formula	space group	system	functional	remark	conduction-band effective mass [m_0]	experimental value
antifluorite rubidium sulphide	-	-	DFT (LDA)	-	0.32	-
GeC	R-3m	+2.4% uniaxial strain along [0001]	DFT-PBEsol	doubtful: the gap is so narrow that the bands may be inverted	0.28	-
KLiTe	#129	under an applied pressure of 2 GPa	DFT-PBEsol	-	0.24	-
AlBN2	P-4m2	-	DFT (LDA)	-	0.42	-
KYS2	#166	-	DFT (LDA)	-	0.51	-
NaTlS2	#166	-	DFT-r2SCAN	-	0.41	-
K2PdF4 (potassium tetrafluoropalladate(II))	#123	-	DFT-PBE	doubtful	2.63	-
ZB indium(III) phosphide	-	(001)-plane biaxial strain: +0.75%	GLLB-SC	-	0.08	unstrained InP (F-43m): electron mass 0.077 m_e (at Γ)
FeP2 (iron diphosphide)	#58	at the lattice parameters of RuP2	DFT-PBEsol	doubtful: the gap is so narrow that the bands may be inverted	1.66	-
CaZn2P2	#164	ε = -3% along [0001], all other strain components zero	LDA (VWN)	-	0.32	-
KICl2 (potassium dichloroiodate(I))	#166	-	DFT-PBEsol	-	0.92	-
ZnTe (zinc telluride)	#216	(001)-plane biaxial strain: -1.2%	revPBE+D3(BJ)	-	0.10	unstrained ZnTe (F-43m): electron mass 0.12 m_e (weighted average over directions)
BeZnS2	#115	uniaxial [100] strain of +1%	DFT-PBEsol	-	0.40	-
ZrSiC2	#160	-	DFT-PBE	-	0.48	-
rock-salt strontium sulphide	#225	under +1.5% shear between [001] and [110]	GLLB-SC	doubtful	0.44	-
SrGaSiH	#156	(0001)-plane biaxial strain: -1%	PBE+D3(BJ)	-	0.29	-
Li2CAs2	I4/mmm	-	DFT (LDA)	doubtful	0.26	-
NaSbN2	R-3m	-	DFT-r2SCAN	-	0.21	-
HfPtSi	#216	-	DFT-PBEsol	-	1.04	-
TiSiC2	P-4m2	-	DFT-PBE	-	0.51	-
w-boron nitride	#186	under an applied pressure of 5 GPa	GFN1-xTB (tight binding)	-	1.14	-
GaInN2	R-3m	-	DFT-PBE	-	0.27	-
elpasolite cesium silver antimony chloride	-	(111) plane strained biaxially by +3.6%, remaining dimensions unchanged	WC	-	0.36	-
NaN3	R-3m	+3% uniaxial strain along [0001], other dimensions held	DFT (LDA)	-	1.36	-